Ti3Ta3Sn2 [Pmm2] was studied in r2SCAN meta-GGA, where its total spin moment M_spin with spin–orbit coupling (SOC) equals 3.54 μB per formula unit.
Within r2SCAN meta-GGA, Hf3Al2N [P4132] is found to have a total spin moment M_spin with spin–orbit coupling (SOC) of 0.22 μB per formula unit.
AuF5 [C2/c] was studied in r2SCAN+rVV10, where its total spin moment M_spin with spin–orbit coupling (SOC) equals 0.44 μB per formula unit.
Within r2SCAN meta-GGA, MgPtO2 [Cmmm] is found to have a total spin moment M_spin with spin–orbit coupling (SOC) of 0.00 μB per formula unit.
Ba2SrSn2 [P4/mbm] was studied in r2SCAN meta-GGA, where its total spin moment M_spin with spin–orbit coupling (SOC) equals 0.45 μB per formula unit.
Tl2ZnPu3O12 [P-1] was studied in r2SCAN+U, where its total spin moment M_spin with spin–orbit coupling (SOC) equals 1.87 μB per formula unit.
W3Fe3C [Fd-3m] was studied in r2SCAN meta-GGA, where its total spin moment M_spin with spin–orbit coupling (SOC) equals 7.64 μB per formula unit.
LiPa8S17 [C2/m] was studied in r2SCAN meta-GGA, where its total spin moment M_spin with spin–orbit coupling (SOC) equals 6.21 μB per formula unit.
Within r2SCAN+rVV10, C18H12AuS12 [P-1] is found to have a total spin moment M_spin with spin–orbit coupling (SOC) of 0.36 μB per formula unit.
Ta3Co8Al [P3m1] was studied in r2SCAN meta-GGA, where its total spin moment M_spin with spin–orbit coupling (SOC) equals 12.41 μB per formula unit.
Within r2SCAN meta-GGA, Pd14CuSn [Amm2] is found to have a total spin moment M_spin with spin–orbit coupling (SOC) of 2.10 μB per formula unit.